Relaxed structures from a DFT study of these cases:
- an O vacancy with added F near the interface of amorphous Al2O3 on β-Ga2O3(-201)
- an O vacancy near the interface of amorphous Al2O3 on β-Ga2O3(-201)

They can include metastable forms and reference structures, such as a clean host or a free molecule. Learned potentials proposed many of the starting structures, and made any amorphous part.

A periodic cell (Al48FGa60O161, charge +1), relaxed in r2SCAN:
270
Lattice="10.5862 0 0 0.3246 10.5813 0 0 0 25.3893" pbc="T T T"
Al 0.449 9.949 0.016
Ga 5.934 8.685 0.122
Ga 3.662 6.659 0.231
Ga 9.866 2.265 0.34
Ga 7.81 0.151 0.41
Ga 1.699 4.221 0.468
O 3.381 4.855 0.833
O 5.427 6.945 0.789
O 7.615 9.057 0.985
O 0.98 2.653 1.074
O 0.412 5.5 1.1
O 4.755 9.956 1.102
O 9.576 0.471 1.156
O 3.879 1.915 1.237
O 6.194 4.022 1.165
O 8.386 6.124 1.169
O 6.643 1.44 1.251
O 2.59 7.7 1.281
O 10.477 8.496 1.306
O 1.835 10.432 1.306
O 8.799 3.386 1.409
Ga 6.442 5.884 2.022
Ga 4.336 3.76 2.099
Ga 2.066 1.595 2.234
Ga 8.682 8.025 2.185
Ga 3.2 9.276 2.166
Ga 1.03 7.185 2.253
Ga 5.056 0.792 2.418
Ga 7.261 2.897 2.486
Ga 9.367 4.944 2.504
Ga 10.83 10.108 2.619
O 4.935 5.307 3.139
O 7.11 7.365 3.143
O 2.751 3.208 3.159
O 3.305 0.382 3.295
O 5.497 2.52 3.336
O 9.886 6.716 3.264
O 7.655 4.634 3.367
O 2.067 6.03 3.433
O 4.276 8.186 3.415
O 1.478 8.831 3.405
O 9.244 9.449 3.444
O 0.615 1.07 3.482
O 6.45 10.249 3.495
O 8.318 1.761 3.596
O 10.516 3.92 3.572
Ga 3.778 6.494 3.963
Ga 5.976 8.533 4.013
Ga 1.653 4.356 4.073
Ga 7.783 0.099 4.156
Ga 10.001 2.256 4.152
Ga 9.75 6.88 5.136
Ga 3.186 0.517 5.154
Ga 5.371 2.645 5.197
Ga 7.553 4.765 5.216
Ga 1.375 8.952 5.245
O 4.888 0.954 5.714
O 9.26 5.204 5.729
O 0.845 7.277 5.745
O 7.067 3.078 5.756
O 3.061 9.429 5.752
O 4.217 3.841 5.939
O 1.489 4.486 5.937
O 6.401 5.961 5.945
O 3.66 6.603 5.87
O 8.6 8.055 5.942
O 5.854 8.706 5.896
O 7.676 0.258 5.995
O 2.056 1.715 5.959
O 9.864 2.387 5.999
O 10.785 10.165 5.973
Ga 4.846 5.38 6.943
Ga 4.093 8.347 6.941
Ga 0.498 1.131 6.977
Ga 8.098 2.024 7.016
Ga 2.675 3.25 6.97
Ga 10.285 4.139 6.984
Ga 1.897 6.229 6.957
Ga 7.046 7.487 6.953
Ga 9.227 9.586 6.977
Ga 6.247 10.481 6.972
O 9.31 0.771 7.997
O 6.537 1.442 8.012
O 0.917 2.896 7.99
O 8.729 3.567 8.018
O 3.102 5.019 7.991
O 0.348 5.652 8.008
O 5.273 7.119 7.978
O 2.524 7.774 7.96
O 7.455 9.224 7.981
O 4.713 9.884 7.982
O 1.535 0.064 8.213
O 3.715 2.192 8.209
O 5.884 4.321 8.215
O 8.078 6.423 8.211
O 10.263 8.525 8.217
Ga 3.235 0.503 8.75
Ga 5.394 2.648 8.791
Ga 7.571 4.759 8.796
Ga 9.774 6.845 8.778
Ga 1.378 8.958 8.763
Ga 9.191 0.901 9.847
Ga 0.794 3.032 9.841
Ga 5.171 7.233 9.842
Ga 7.346 9.349 9.836
Ga 2.976 5.146 9.857
O 0.299 1.351 10.403
O 2.486 3.467 10.419
O 6.859 7.676 10.422
O 9.028 9.805 10.418
O 4.663 5.574 10.452
O 3.125 0.627 10.613
O 8.028 2.099 10.615
O 10.227 4.221 10.638
O 9.668 6.981 10.647
O 3.998 8.407 10.624
O 1.252 9.089 10.625
O 6.187 10.553 10.603
O 5.277 2.778 10.664
O 7.47 4.885 10.667
O 1.827 6.333 10.67
Ga 1.347 0.264 11.601
Ga 6.478 1.513 11.62
Ga 8.66 3.643 11.629
Ga 10.086 8.732 11.64
Ga 4.635 9.961 11.595
Ga 3.532 2.41 11.666
Ga 5.677 4.524 11.728
Ga 0.255 5.763 11.669
Ga 7.89 6.612 11.69
Ga 2.451 7.856 11.672
O 1.982 1.791 12.617
O 2.876 9.606 12.645
O 10.695 10.28 12.637
O 4.752 1.159 12.693
O 6.928 3.271 12.718
O 4.101 3.963 12.725
O 6.322 6.062 12.699
O 8.54 8.15 12.655
O 9.691 2.564 12.823
O 9.123 5.404 12.758
O 0.689 7.56 12.768
O 5.658 8.889 12.83
O 7.495 0.44 12.855
O 1.284 4.697 12.876
O 3.437 6.833 13.023
Ga 0.81 2.994 13.316
Ga 9.201 0.889 13.356
Ga 7.355 9.318 13.356
Ga 2.921 5.151 13.543
Ga 5.159 7.247 13.487
Al 2.794 9.753 14.401
Al 4.703 1.173 14.477
Al 6.946 3.35 14.5
Al 9.164 5.497 14.573
Al 0.549 7.718 14.573
O 4.454 10.139 14.93
O 8.577 3.853 15.039
O 1.276 0.268 15.093
O 6.325 1.756 15.053
O 5.739 4.522 15.117
O 0.203 6.05 15.071
O 9.007 1.011 15.213
O 3.528 2.299 15.197
O 0.767 2.941 15.152
O 2.152 8.288 15.151
O 7.257 9.425 15.214
O 8.028 6.67 15.283
O 5.345 7.334 15.341
O 2.842 4.977 15.423
O 9.964 8.798 15.425
Al 1.889 1.731 15.901
Al 4.207 3.856 15.853
Al 6.462 6.023 15.948
Al 7.232 0.476 16.009
Al 9.762 2.87 16.142
Al 5.538 9.005 16.185
Al 10.49 10.422 16.164
Al 8.462 8.156 16.39
Al 1.278 5.313 16.482
O 5.65 0.124 17.02
O 10.322 4.366 17.036
Al 2.308 8.427 16.958
O 0.131 1.493 17.062
F 8.275 2.522 17.263
O 1.441 6.943 17.318
O 3.939 9.094 17.258
O 8.684 10.328 17.262
O 6.944 5.38 17.441
O 6.784 8.175 17.357
O 1.027 9.597 17.439
O 2.629 1.113 17.472
O 4.54 3.619 17.49
O 9.314 7.199 17.729
Al 4.098 0.192 17.87
O 1.925 4.444 18.048
Al 1.099 0.578 18.238
Al 8.286 5.829 18.381
Al 3.535 4.216 18.706
Al 0.313 7.503 18.712
Al 0.194 4.285 18.773
Al 7.739 0.299 18.854
Al 8.083 2.78 19.068
Al 6.659 8.149 19.129
O 6.631 1.77 19.154
O 8.867 4.302 19.164
O 4.354 0.456 19.622
O 9.03 1.32 19.607
O 0.215 5.907 19.608
O 2.119 8.043 19.606
O 4.118 5.589 19.67
O 4.957 8.325 19.713
O 7.566 6.739 19.757
O 7.634 9.498 19.813
O 1.058 0.285 19.903
O 0.562 2.935 19.873
O 10.27 8.686 19.931
O 3.51 2.982 20.027
Al 3.581 7.208 20.121
Al 5.18 2.117 20.23
Al 1.24 9.226 20.795
Al 4.427 9.723 20.766
Al 10.487 1.417 20.854
Al 1.99 3.085 20.89
O 5.91 3.717 20.938
Al 9.02 9.383 21.077
Al 5.023 5.29 21.283
Al 0.337 5.838 21.347
Al 7.981 6.418 21.44
O 1.672 4.678 21.715
O 2.901 9.506 21.737
O 4.065 6.878 21.805
O 10.495 10.335 21.803
O 5.388 1.489 21.934
O 9.263 5.232 21.9
O 1.538 1.832 21.981
O 0.886 7.358 22.024
O 6.376 6.232 22.068
O 8.647 7.934 22.051
O 5.534 9.321 22.074
O 9.435 2.244 22.202
O 8.112 10.549 22.279
Al 6.128 0.084 22.739
Al 5.628 3.138 22.746
O 4.29 4.379 22.697
Al 5.454 7.639 22.825
Al 8.895 3.754 22.939
Al 9.22 0.675 23.201
Al 2.677 4.774 23.192
O 7.194 3.729 23.51
Al 3.095 9.434 23.54
Al 1.729 1.734 23.701
Al 0.987 7.378 23.753
Al 8.604 8.216 23.814
O 6.878 7.933 24.01
O 3.047 0.546 24.105
O 2.084 3.417 24.168
O 2.219 6.151 24.228
O 4.253 8.187 24.182
O 1.514 8.979 24.241
O 0.209 1.035 24.332
O 9.886 7.008 24.301
O 5.272 2.419 24.389
O 9.775 4.105 24.446
O 9.407 9.717 24.363
O 6.189 10.501 24.493
O 8.239 1.664 24.65
Al 4.484 0.981 25.144
Al 6.805 2.887 25.157
Al 9.601 5.616 25.34

A periodic cell (Al48FGa60O161, charge +1), relaxed in HSE06:
270
Lattice="10.5862 0 0 0.3246 10.5813 0 0 0 25.3893" pbc="T T T"
Al 0.473 9.941 0.026
Ga 5.969 8.691 0.086
Ga 3.682 6.667 0.224
Ga 7.851 0.15 0.435
Ga 9.885 2.263 0.358
Ga 1.717 4.25 0.398
O 3.398 4.859 0.805
O 5.454 6.952 0.755
O 1.013 2.68 1.031
O 0.432 5.527 1.04
O 7.609 9.075 0.994
O 4.767 9.967 1.087
O 9.604 0.478 1.172
O 6.207 4.024 1.182
O 8.406 6.135 1.165
O 6.663 1.44 1.272
O 3.877 1.905 1.263
O 2.612 7.701 1.281
O 10.491 8.501 1.312
O 1.852 10.434 1.314
O 8.796 3.385 1.404
Ga 6.442 5.899 2.019
Ga 4.333 3.772 2.102
Ga 2.074 1.615 2.23
Ga 1.041 7.192 2.245
Ga 8.69 8.033 2.179
Ga 3.211 9.283 2.172
Ga 5.061 0.803 2.444
Ga 7.269 2.907 2.518
Ga 9.364 4.953 2.485
Ga 10.846 10.114 2.628
O 4.929 5.328 3.117
O 7.112 7.374 3.131
O 2.753 3.226 3.155
O 3.314 0.383 3.306
O 5.503 2.53 3.35
O 9.895 6.717 3.258
O 7.665 4.641 3.374
O 2.074 6.037 3.426
O 4.29 8.189 3.411
O 1.485 8.838 3.411
O 9.249 9.461 3.435
O 0.621 1.094 3.466
O 6.46 10.255 3.504
O 8.33 1.765 3.609
O 10.52 3.927 3.553
Ga 3.779 6.505 3.968
Ga 5.985 8.539 4.018
Ga 1.65 4.369 4.071
Ga 7.793 0.103 4.167
Ga 10.011 2.27 4.162
Ga 9.758 6.876 5.137
Ga 3.194 0.513 5.168
Ga 5.379 2.642 5.216
Ga 7.564 4.763 5.228
Ga 1.382 8.95 5.256
O 4.898 0.95 5.716
O 9.271 5.2 5.725
O 0.853 7.273 5.739
O 7.078 3.075 5.756
O 3.069 9.423 5.75
O 1.496 4.481 5.936
O 3.67 6.6 5.87
O 5.866 8.7 5.899
O 7.687 0.251 6.004
O 2.065 1.705 5.98
O 9.876 2.386 6.006
O 4.228 3.834 5.96
O 6.412 5.952 5.964
O 8.613 8.047 5.958
O 10.796 10.16 5.994
Ga 0.504 1.13 6.997
Ga 8.104 2.023 7.028
Ga 2.677 3.248 6.982
Ga 10.288 4.139 6.997
Ga 4.85 5.379 6.956
Ga 1.897 6.229 6.964
Ga 7.052 7.485 6.965
Ga 4.096 8.347 6.95
Ga 9.232 9.583 6.993
Ga 6.253 10.479 6.982
O 9.31 0.775 8.015
O 6.538 1.445 8.008
O 0.915 2.9 8.003
O 8.724 3.574 8.015
O 3.099 5.022 7.996
O 0.342 5.66 8.002
O 5.271 7.123 7.985
O 2.518 7.781 7.953
O 7.453 9.225 7.997
O 4.709 9.892 7.978
O 1.54 0.06 8.23
O 3.72 2.187 8.221
O 5.889 4.316 8.226
O 8.08 6.419 8.227
O 10.266 8.52 8.231
Ga 3.237 0.503 8.77
Ga 5.398 2.643 8.802
Ga 7.571 4.758 8.814
Ga 9.773 6.845 8.796
Ga 1.378 8.957 8.778
Ga 9.19 0.898 9.872
Ga 0.788 3.032 9.862
Ga 2.977 5.14 9.867
Ga 5.165 7.239 9.852
Ga 7.341 9.35 9.858
O 0.299 1.349 10.416
O 2.485 3.46 10.417
O 4.667 5.575 10.444
O 6.853 7.675 10.433
O 9.026 9.799 10.428
O 3.124 0.628 10.634
O 4 8.423 10.629
O 1.249 9.08 10.639
O 6.186 10.551 10.64
O 8.035 2.091 10.662
O 5.291 2.76 10.67
O 10.215 4.217 10.655
O 7.468 4.875 10.685
O 1.825 6.325 10.678
O 9.662 6.973 10.665
Ga 1.341 0.27 11.63
Ga 4.628 9.969 11.628
Ga 6.47 1.516 11.66
Ga 3.528 2.402 11.675
Ga 8.659 3.641 11.67
Ga 5.688 4.517 11.725
Ga 0.253 5.754 11.687
Ga 7.882 6.611 11.709
Ga 2.448 7.861 11.666
Ga 10.079 8.723 11.665
O 1.976 1.8 12.64
O 10.686 10.282 12.634
O 4.731 1.172 12.74
O 4.113 3.954 12.677
O 6.314 6.057 12.713
O 8.52 8.152 12.669
O 2.858 9.606 12.667
O 6.916 3.284 12.766
O 9.104 5.404 12.785
O 0.666 7.534 12.789
O 7.495 0.441 12.873
O 9.698 2.572 12.86
O 1.285 4.681 12.873
O 5.654 8.897 12.852
O 3.446 6.842 12.968
Ga 9.201 0.892 13.363
Ga 0.814 2.996 13.376
Ga 7.347 9.33 13.376
Ga 2.953 5.147 13.472
Ga 5.147 7.25 13.475
Al 2.761 9.741 14.43
Al 4.659 1.202 14.539
Al 6.882 3.367 14.561
Al 9.124 5.478 14.599
Al 0.529 7.652 14.596
O 4.42 10.143 14.944
O 1.267 0.259 15.143
O 6.302 1.745 15.071
O 8.541 3.86 15.097
O 10.748 5.987 15.123
O 9.028 0.976 15.206
O 0.743 2.93 15.213
O 2.121 8.255 15.161
O 7.251 9.425 15.236
O 5.669 4.506 15.255
O 2.875 5.056 15.285
O 5.317 7.342 15.328
O 3.518 2.303 15.37
O 7.985 6.621 15.373
O 9.946 8.762 15.417
Al 7.236 0.509 16.043
Al 1.849 1.72 16.011
Al 6.389 6.036 15.976
Al 4.031 3.891 16.125
Al 9.714 2.793 16.195
Al 5.51 9.008 16.165
Al 10.479 10.379 16.168
Al 8.429 8.217 16.39
Al 1.344 5.179 16.455
O 5.602 0.083 17.022
Al 2.294 8.327 16.96
O 0.104 1.403 17.112
F 8.164 2.408 17.118
O 10.451 4.211 17.193
O 6.74 8.095 17.344
O 3.913 9.03 17.257
O 8.659 10.31 17.266
O 2.568 4.147 17.429
O 1.476 6.802 17.355
O 0.996 9.482 17.45
O 2.586 1.022 17.542
O 6.804 5.335 17.54
O 5 3.552 17.691
O 9.296 7.217 17.706
Al 4.064 0.119 17.889
Al 1.052 0.445 18.281
Al 8.192 6.004 18.379
Al 6.698 3.702 18.58
Al 3.714 4.138 18.738
Al 0.31 7.45 18.703
Al 7.761 0.507 18.854
Al 10.181 4.141 18.926
O 8.436 4.336 19.04
O 6.615 1.889 19.063
Al 6.598 8.289 19.114
O 4.354 0.456 19.642
O 4.002 5.631 19.608
O 10.682 5.776 19.565
O 2.051 7.974 19.609
O 7.477 6.859 19.742
O 4.887 8.354 19.707
O 7.503 9.638 19.741
O 9.101 0.696 19.917
O 0.409 2.901 19.87
O 10.264 8.61 19.929
O 1.129 0.21 19.952
O 3.433 2.937 20.012
Al 3.529 7.229 20.123
Al 5.166 2.086 20.165
O 5.84 3.919 20.268
Al 1.888 3.07 20.823
Al 1.192 9.146 20.842
Al 4.386 9.726 20.773
Al 10.487 1.293 20.91
Al 9.035 9.614 20.891
Al 5.054 5.331 21.151
Al 0.313 5.827 21.311
Al 7.993 6.515 21.402
O 1.662 4.67 21.653
O 2.899 9.432 21.748
O 4.092 6.849 21.776
O 5.492 1.64 21.904
O 9.229 5.246 21.852
O 8.647 8.043 21.941
O 10.585 10.252 21.925
O 1.531 1.833 21.96
O 6.394 6.219 22.028
O 0.907 7.322 21.998
O 5.52 9.379 22.064
O 9.467 2.22 22.247
O 8.135 10.564 22.329
O 4.346 4.314 22.517
Al 6.151 0.126 22.718
Al 5.48 7.658 22.791
Al 5.567 3.102 22.935
Al 8.878 3.742 22.912
Al 2.721 4.778 23.089
Al 9.258 0.655 23.226
O 7.159 3.69 23.482
Al 3.105 9.423 23.542
Al 1.734 1.74 23.679
Al 1.004 7.366 23.728
Al 8.633 8.299 23.686
O 6.912 7.966 23.955
O 3.054 0.546 24.086
O 2.142 3.433 24.102
O 2.266 6.136 24.165
O 9.885 7.047 24.24
O 4.279 8.18 24.157
O 1.536 8.953 24.256
O 0.237 1.042 24.357
O 9.735 4.154 24.414
O 9.42 9.737 24.404
O 5.253 2.416 24.5
O 6.174 10.522 24.464
O 8.256 1.677 24.687
Al 4.467 0.927 25.191
Al 6.843 2.852 25.229
Al 9.602 5.668 25.302

A periodic cell (Al48FGa60O161, charge +1), relaxed in HSE06:
270
Lattice="10.5862 0 0 0.3246 10.5813 0 0 0 25.3893" pbc="T T T"
Al 0.465 9.94 0.032
Ga 5.966 8.693 0.115
Ga 3.673 6.662 0.221
Ga 7.836 0.154 0.429
Ga 9.875 2.26 0.359
Ga 1.689 4.24 0.439
O 3.377 4.858 0.809
O 5.445 6.95 0.766
O 7.607 9.081 1.017
O 0.991 2.671 1.07
O 6.208 4.018 1.146
O 0.405 5.521 1.067
O 4.762 9.959 1.099
O 9.594 0.475 1.176
O 3.886 1.915 1.231
O 8.393 6.139 1.167
O 6.647 1.439 1.251
O 2.609 7.696 1.287
O 10.488 8.499 1.316
O 1.846 10.431 1.318
O 8.822 3.391 1.42
Ga 6.451 5.895 2.008
Ga 4.338 3.766 2.078
Ga 2.073 1.606 2.23
Ga 1.038 7.194 2.249
Ga 8.688 8.033 2.183
Ga 3.214 9.281 2.16
Ga 5.065 0.799 2.41
Ga 7.268 2.906 2.471
Ga 9.375 4.952 2.483
Ga 10.842 10.113 2.63
O 2.758 3.219 3.149
O 4.934 5.32 3.107
O 7.112 7.372 3.138
O 3.315 0.392 3.295
O 5.504 2.53 3.329
O 9.893 6.72 3.262
O 7.662 4.641 3.359
O 2.074 6.034 3.43
O 4.286 8.191 3.417
O 1.483 8.836 3.411
O 9.249 9.46 3.445
O 0.619 1.086 3.478
O 6.452 10.262 3.505
O 8.319 1.773 3.599
O 10.521 3.934 3.572
Ga 3.784 6.5 3.952
Ga 5.984 8.542 4.008
Ga 10.003 2.271 4.147
Ga 1.658 4.362 4.066
Ga 7.788 0.11 4.154
Ga 9.762 6.876 5.134
Ga 3.201 0.516 5.153
Ga 5.385 2.644 5.189
Ga 7.565 4.763 5.207
Ga 1.388 8.949 5.251
O 4.899 0.958 5.715
O 9.267 5.204 5.729
O 0.855 7.276 5.743
O 7.077 3.08 5.754
O 3.072 9.43 5.751
O 1.503 4.481 5.934
O 3.675 6.6 5.863
O 5.87 8.704 5.896
O 7.692 0.254 5.998
O 2.073 1.704 5.976
O 9.876 2.385 5.999
O 4.236 3.832 5.952
O 6.42 5.952 5.96
O 8.62 8.046 5.961
O 10.804 10.157 5.996
Ga 4.856 5.379 6.941
Ga 4.104 8.348 6.938
Ga 0.51 1.131 6.983
Ga 8.109 2.025 7.015
Ga 2.686 3.248 6.969
Ga 10.293 4.139 6.984
Ga 1.906 6.228 6.954
Ga 7.057 7.486 6.954
Ga 9.238 9.585 6.983
Ga 6.259 10.481 6.971
O 9.317 0.776 8.01
O 6.547 1.444 8.007
O 0.922 2.899 7.994
O 8.732 3.571 8.013
O 3.108 5.023 7.99
O 0.35 5.658 7.999
O 5.279 7.125 7.978
O 2.528 7.781 7.952
O 7.46 9.228 7.992
O 4.719 9.892 7.976
O 1.543 0.067 8.231
O 3.723 2.193 8.221
O 5.891 4.321 8.224
O 8.082 6.426 8.228
O 10.269 8.526 8.233
Ga 3.244 0.505 8.757
Ga 5.406 2.645 8.787
Ga 7.577 4.76 8.797
Ga 9.78 6.847 8.781
Ga 1.385 8.96 8.766
Ga 0.802 3.031 9.845
Ga 5.175 7.243 9.839
Ga 7.354 9.351 9.847
Ga 9.205 0.897 9.86
Ga 2.988 5.144 9.854
O 0.309 1.354 10.418
O 2.493 3.467 10.416
O 4.674 5.583 10.443
O 6.859 7.68 10.433
O 9.034 9.804 10.432
O 3.138 0.631 10.627
O 10.231 4.216 10.644
O 4.014 8.425 10.629
O 1.258 9.086 10.634
O 6.205 10.549 10.644
O 8.051 2.087 10.659
O 5.305 2.76 10.661
O 7.478 4.874 10.675
O 1.838 6.329 10.673
O 9.673 6.977 10.655
Ga 1.354 0.271 11.621
Ga 8.676 3.64 11.648
Ga 4.641 9.971 11.619
Ga 6.487 1.515 11.651
Ga 3.546 2.403 11.658
Ga 5.702 4.519 11.707
Ga 0.265 5.757 11.666
Ga 7.894 6.613 11.692
Ga 2.458 7.867 11.657
Ga 10.091 8.729 11.658
O 2 1.797 12.637
O 10.698 10.286 12.641
O 4.748 1.176 12.735
O 4.129 3.955 12.67
O 6.329 6.054 12.71
O 8.533 8.152 12.665
O 2.869 9.611 12.663
O 6.933 3.28 12.751
O 9.121 5.404 12.762
O 0.675 7.545 12.786
O 7.509 0.448 12.889
O 9.715 2.578 12.855
O 1.293 4.69 12.866
O 5.666 8.905 12.853
O 3.454 6.85 12.964
Ga 9.217 0.902 13.368
Ga 0.837 2.998 13.35
Ga 7.362 9.33 13.368
Ga 2.966 5.15 13.452
Ga 5.158 7.254 13.456
Al 2.766 9.748 14.424
Al 4.669 1.204 14.529
Al 6.908 3.356 14.534
Al 9.156 5.482 14.564
Al 0.535 7.672 14.59
O 4.426 10.147 14.94
O 1.276 0.269 15.145
O 6.313 1.744 15.075
O 8.575 3.865 15.069
O 10.766 6.002 15.117
O 9.043 1.029 15.221
O 0.785 2.932 15.194
O 5.693 4.493 15.242
O 2.123 8.268 15.162
O 7.265 9.409 15.238
O 2.893 5.058 15.266
O 8.009 6.63 15.317
O 5.332 7.334 15.315
O 3.548 2.311 15.38
O 9.945 8.779 15.43
Al 6.423 6.035 15.927
Al 7.2 0.473 16.044
Al 1.881 1.718 15.998
Al 9.767 2.808 16.144
Al 4.059 3.908 16.116
Al 5.506 8.995 16.168
Al 10.468 10.403 16.192
Al 1.381 5.199 16.445
Al 8.44 8.157 16.362
O 5.598 0.074 17.018
Al 2.289 8.347 16.963
O 0.09 1.433 17.121
F 8.048 2.575 17.096
O 10.5 4.205 17.18
O 1.486 6.813 17.348
O 6.758 8.074 17.338
O 3.916 9.029 17.251
O 8.655 10.412 17.285
O 2.654 4.197 17.429
O 6.923 5.287 17.441
O 2.59 1.033 17.542
O 1 9.511 17.451
O 5.092 3.563 17.708
O 9.309 7.201 17.702
Al 4.063 0.114 17.901
Al 6.915 3.547 18.213
Al 1.051 0.473 18.294
Al 8.224 5.977 18.397
Al 3.783 4.14 18.747
Al 0.332 7.43 18.717
Al 7.767 0.497 18.902
Al 10.225 4.121 18.919
O 8.467 4.29 19.011
O 6.646 1.928 19.084
Al 6.616 8.264 19.12
O 4.381 0.447 19.635
O 10.691 5.76 19.562
O 2.085 7.923 19.616
O 4.146 5.587 19.664
O 7.481 6.819 19.744
O 4.908 8.354 19.696
O 7.527 9.613 19.745
O 9.125 0.689 19.932
O 0.456 2.88 19.851
O 10.29 8.594 19.93
O 1.149 0.189 19.956
O 3.466 2.937 19.994
Al 3.588 7.2 20.127
Al 5.206 2.072 20.237
Al 1.924 3.069 20.828
Al 4.418 9.727 20.791
Al 10.519 1.276 20.93
O 5.813 3.734 20.89
Al 1.224 9.118 20.853
Al 9.062 9.594 20.913
Al 5.022 5.311 21.325
Al 0.317 5.823 21.318
Al 7.984 6.5 21.423
O 1.657 4.661 21.665
O 9.235 5.238 21.842
O 4.091 6.872 21.797
O 2.917 9.433 21.752
O 5.429 1.482 21.926
O 8.653 8.029 21.945
O 10.603 10.235 21.932
O 1.554 1.827 21.959
O 0.906 7.324 22.001
O 6.397 6.238 22.077
O 5.546 9.327 22.071
O 9.492 2.209 22.247
O 8.147 10.545 22.334
Al 6.16 0.074 22.746
Al 5.61 3.129 22.735
O 4.283 4.385 22.715
Al 5.48 7.655 22.826
Al 8.888 3.733 22.909
Al 9.259 0.65 23.236
Al 2.652 4.759 23.162
O 7.183 3.69 23.466
Al 3.102 9.416 23.552
Al 1.728 1.725 23.685
Al 0.982 7.372 23.736
Al 8.626 8.295 23.695
O 6.913 7.971 23.984
O 3.048 0.538 24.091
O 2.056 3.415 24.142
O 2.208 6.138 24.201
O 9.87 7.042 24.245
O 4.266 8.17 24.176
O 1.527 8.955 24.258
O 0.233 1.03 24.363
O 5.266 2.41 24.378
O 9.737 4.154 24.414
O 9.417 9.731 24.41
O 6.181 10.5 24.491
O 8.258 1.675 24.681
Al 4.483 0.972 25.14
Al 6.806 2.871 25.136
Al 9.586 5.661 25.306
